HSE06-D3(BJ)//r²SCAN+rVV10 run on a-HfO2 surface covered with fluorine at 6.7 atoms/nm², reaction MoCl5 → MoCl4* + Cl* at a full inhibitor layer of butanethiol (bound by BuSH + F* → C4H9S* + HF; 4.2 per nm²), less one molecule per cell,, slab cell with a surface area of 1.19 nm² (remark: not checked against measurements; in the adsorbed product the ligand only bridges to the surface; one patch of a glass that a learned potential made; the slab has a lower form) finished: E(adsorbed products) − E(separated reactants) = -0.52 eV
rev-vdW-DF2//r²SCAN+rVV10 run on amorphous SiO2 with 4.1 OH per nm², reaction O-H* + Ru(tmm)(CO)3 → O-Ru(CO)3(tmm·H)* (Ru(tmm)(CO)3 = tricarbonyl(trimethylenemethane)ruthenium) at a full inhibitor layer of (dimethylamino)dimethyl(3,3,3-trifluoropropyl)silane (bound by SiMe2(C2H4CF3)(NMe2) + H* → SiC5H10F3* + C2H7N; 2.1 per nm²), 1.45 nm² cell (remark: not checked against measurements; one patch of a glass that a learned potential made; the slab has a lower form) finished: E(adsorbed products) − E(separated reactants) = 0.29 eV
rev-vdW-DF2//r²SCAN+rVV10 run on clean (100) surface of TiN, reaction Mo(cht)(CO)3 → C10H7MoO3* + H* (by C-H scission, on the surface's metal atoms; Mo(cht)(CO)3 = tricarbonyl(cycloheptatriene)molybdenum) at a full inhibitor layer of pyridine (bound by pyridine → C5H4N* + ½ H2; 4.5 per nm²), slab cell with a surface area of 1.78 nm² (remark: not checked against measurements; other bonds change too) finished: E(adsorbed products) − E(separated reactants) = 1.28 eV
RPBE//r²SCAN+rVV10 run on bare Cu(111), reaction Mo(PhEt)2 → C16H19Mo* + H* (by C-H scission; Mo(PhEt)2 = bis(ethylbenzene)molybdenum), 1.48 nm² cell (remark: not checked against measurements; a structure isn't fully relaxed) finished: E(adsorbed products) − E(separated reactants) = 1.77 eV
r²SCAN+rVV10 run on Ru(0001) (clean surface), reaction Ru(tmm)(CO)3 → Ru(tmm)(CO)2* + CO* (Ru(tmm)(CO)3 = tricarbonyl(trimethylenemethane)ruthenium) at a full inhibitor layer of 1-octanethiol (bound by OctSH → C8H17S* + ½ H2; 5.7 per nm²), less one molecule per cell,, slab cell with a surface area of 1.57 nm² (remark: not checked against measurements; the inhibitors move aside, over an unknown barrier; the reference layer relaxed to a lower form) finished: E(adsorbed products) − E(separated reactants) = -1.39 eV
r²SCAN+rVV10 run on W(110) (clean surface), reaction WOCl4 → WOCl3* + Cl* at a full inhibitor layer of (dimethylamino)trimethylsilane (bound by SiMe3(NMe2) → SiC5H14N* + ½ H2; 2.0 per nm²), less one molecule per cell,, slab cell with a surface area of 1.48 nm² (remark: not checked against measurements) finished: E(adsorbed products) − E(separated reactants) = -6.69 eV
rev-vdW-DF2//r²SCAN+rVV10 run on amorphous Si3N4, surface groups: 4.3 NH2/nm² + 4.3 NH/nm², reaction N-H* + Ru(acac)2(CO)2 → N-Ru(acac)(CO)2* + Hacac (Ru(acac)2(CO)2 = bis(acetylacetonato)dicarbonylruthenium), slab cell with a surface area of 2.33 nm² (remark: not checked against measurements; its edge-sharing tetrahedra may be unusually reactive; one patch of a glass that a learned potential made; the slab has a lower form) finished: E(adsorbed products) − E(separated reactants) = 0.14 eV, reaction energy including product desorption, relative to the separated reactants = 1.06 eV, product desorption energy = 0.92 eV
optB88-vdW//r²SCAN+rVV10 run on OH-terminated amorphous Al2O3 (7.2 OH nm⁻²), reaction SiH3Cl → SiH3* + Cl* (with one of the surface's OH pulled off it and onto the Si in the product's settled form, so that the unit has no bond to the surface), slab cell with a surface area of 1.11 nm² (remark: not checked against measurements; a product has no bond to the surface, and might desorb; one patch of a glass that a learned potential made; the slab has a lower form) finished: energy of the adsorbed products relative to the separated reactants, with surface annealing = -1.07 eV
HSE06-D3(BJ)//r²SCAN+rVV10 run on Si(110) surface with each topmost Si atom capped by one hydrogen atom, reaction Si-H* + MoOCl4 → Si-MoOCl3* + HCl, slab cell with a surface area of 1.25 nm² (remark: not checked against measurements; its electronic state is in doubt) finished: E(adsorbed products) − E(separated reactants) = 0.20 eV, product desorption energy = 0.27 eV
HSE06-D3(BJ)//r²SCAN+rVV10 run on amorphous MoO3 with 4.1 OH per nm² (a model of molybdenum's native oxide), carrying the product of O-H* + Ru(EtCp)(NC4H4) → O-Ru(EtCp)* + pyrrole, reaction Ru(EtCp)* + H2 → RuH* + EtCpH, slab cell with a surface area of 1.46 nm² (remark: not checked against measurements; its electronic state is in doubt; one patch of a glass that a learned potential made; the precursor's own reaction is doubtful) finished: reaction energy including product desorption, relative to the separated reactants = 2.68 eV